DFT results

Calculations on CaNi5Si2 (space group Immm) with anisotropic Eliashberg theory in PBEsol yield a superconducting temperature by anisotropic Eliashberg theory of 0.0 K.

Calculations on Mn3Co3Ga2 (space group R3m) (double counting: fixed, bands: r2scan, kelvin: 600) with r²SCAN+DMFT at 600 K with a fixed double counting, paramagnetic, with an assumed rate for phonons yield a resistivity at 600 K by DMFT of 229.5 μΩ cm and a paramagnet's Seebeck coefficient at 600 K by DMFT of -10 μV/K.